rhombohedral Ag2CuAl4 (space group R3m) by r²SCAN -> electronic DOS in a window of about ±0.4 eV centered on the Fermi energy 0.314 states/eV per atom